First-principles data

* Co3In2 (R-3m), (01-12) surface: DFT-r2SCAN work function Φ 4.35 eV
* (1 1 2)-oriented orthorhombic Mg2MnGa3 surface (Cmcm, #63): DFT-r2SCAN work function Φ 3.78 eV
* (1 1 0)-oriented tetragonal Ta5W3 surface (P4/mmm, #123): DFT-r2SCAN work function Φ 4.85 eV
* GdPd2Al3 (P6/mmm), (11-21) surface: DFT-r2SCAN work function Φ 4.17 eV
* Th5NiBi3 (P63/mcm), (21-30) surface, no spin: DFT-r2SCAN work function Φ 3.53 eV
* (21-30)-oriented hexagonal PtTl surface (P6_3/mmc, #194): DFT-r2SCAN work function Φ 4.39 eV
* Ru2VGe (Fm-3m), (331) surface: DFT-r2SCAN work function Φ 4.30 eV
* (1 0 0)-oriented monoclinic SrMnN2 surface (P2_1/c, #14): DFT-r2SCAN work function Φ 2.12 eV